1. tetragonal Al2Be2CaN4 (P4/m, no. 83): r²SCAN B_0 179 GPa
2. rhombohedral BiCa2O6Sb (R3, no. 146): r²SCAN self-trapped hole (STH) binding energy 0.75 eV, self-trapped hole level depth 1.68 eV